According to r2SCAN+rVV10//rev-vdW-DF2, the reaction 1/2 [RhCl(CO)2]2(g) + 1/2 H2(g) → Rh(s) + 2 CO(g) + HCl(g) (remark: this method missed its lab check, putting depositions too far uphill) has a reaction free energy with each gas at 1 bar (200 °C) of 0.35 eV, a reaction free energy with each gas at 1 bar (300 °C) of 0.07 eV and a reaction free energy with each gas at 1 bar (400 °C) of -0.21 eV. At the r2SCAN+rVV10//rev-vdW-DF2 level, the reaction RuH2(PF3)4(g) + 1/2 [Al(N(CH3)2)3]2(g) → RuAl(s) + 3/2 HN(CH3)2(g) + 4 PF3(g) + 3/2 CH3NCH2(g) + H2(g) (remark: this method missed its lab check, putting depositions too far uphill) shows a reaction free energy with each gas at 1 bar (200 °C) of 0.12 eV. At the r2SCAN+rVV10//rev-vdW-DF2 level, the overall NiSi₂(s) deposition reaction from Ni(PF₃)₄(g), Si₂Cl₆(g) and 3 H₂(g), releasing 4 PF₃(g) and 6 HCl(g) (remark: this method missed its lab check, putting depositions too far uphill) shows a reaction free energy with each gas at 1 bar (400 °C) of 0.57 eV.